{"compound": "Zr2Pt12CuAg", "space_group": "I4/mmm", "method": "mBEEF", "density of states within about 0.4 eV of the Fermi level [states/eV per atom]": 0.776}
{"compound": "(100)-oriented orthorhombic AgAlO2 surface", "system": "8.0 Å film", "method": "r2SCAN meta-GGA", "surface energy [J/m²]": 1.26}
{"compound": "(11-20)-oriented V4InAlC2 surface", "space_group": "P-6m2", "system": "7.3 Å film", "method": "HSEsol", "work function [eV]": 3.85}
{"compound": "Mn2Ni4Zn3", "space_group": "C2/m", "method": "r2SCAN meta-GGA", "calculated band gap [eV]": 0.00}
{"compound": "GeSeTe", "space_group": "P21/m", "system": "ultrathin sheet, 1 layer", "method": "HSE06 hybrid DFT", "calculated band gap [eV]": 0.44}
{"compound": "(10-10)-oriented ScAg2InO4 surface", "space_group": "P-3m1", "system": "11.2 Å film", "method": "HSE06 hybrid DFT", "calculated smallest direct gap [eV]": 2.614}
{"compound": "Ta3Ni4", "space_group": "I4/mmm", "method": "EAM (force field)", "remark": "doubtful: it relaxed to a cell whose proportions differ from the given one's by over 8%", "lowest optical phonon at the zone centre (negative if imaginary) [cm⁻¹]": 57.73}
{"compound": "RuPdAs", "space_group": "F-43m", "system": "P substituting for As, 1 in 16", "method": "r2SCAN meta-GGA", "substitution energy [eV]": -0.81}
{"compound": "BaAgF5", "space_group": "P-1", "method": "HSE06 hybrid DFT", "volume [Å³ per atom]": 17.0}
{"compound": "wurtzite ZnO", "space_group": "P63mc", "system": "Be substituting for Zn, 1 in 18", "method": "HSE06 hybrid DFT", "remark": "doubtful: it includes the strain energy of another functional's geometry", "substitution energy [eV]": -2.03}
{"compound": "(110)-oriented TaRh4Al5 surface", "space_group": "P4/mmm", "system": "4.2 Å film", "method": "SG4", "remark": "doubtful: it includes the strain energy of another functional's geometry", "surface energy [J/m²]": 2.23}
{"compound": "CoPSe", "space_group": "P213", "system": "neutral V_{Se}, 48-atom cell", "method": "HSE06 hybrid DFT", "calculated widest gap near the Fermi level [eV]": 1.084, "calculated gap between filled and empty levels [eV]": 1.084}